First-principles data

According to LAK on r2SCAN geometries, an In atom (with a share of the trapped electrons; neighbours O at 2.08, 2.18, 2.33 and 2.57 Å; nearest metal Zn at 2.82 Å; 3.64 Å from the defect) at interstitial H (charge -1; as a hydroxyl; nearest metals Zn at 2.4 Å, Zn at 2.4 Å, Zn at 2.5 Å, In at 2.7 Å and In at 3.0 Å) in non-crystalline In-Zn oxide of metal composition In:Zn = 1:1 (remark: such values missed their lab check, which had only other elements; a learned potential made the glass; it may ionize in a larger cell; metals trap two of the electrons, and in HSE06 such forms are almost never as stable as charge +1) has a ¹¹⁵In NQCC (C_Q) of -357 MHz and an electric field gradient asymmetry parameter of 0.57.
At the LAK on r2SCAN geometries level, an In atom (bonded to 5 O; 2.34 Å from the defect) at an O vacancy (charge +2; the missing O was bonded to 3 In; nearest metals In at 2.3 Å, In at 2.3 Å, In at 2.5 Å, In at 3.1 Å and In at 3.2 Å) in amorphous In-Ga-Zn oxide (In:Ga:Zn = 10:1:1) (remark: such values missed their lab check, which had only other elements; a learned potential made the glass) shows a ¹¹⁵In NQCC (C_Q) of 123 MHz.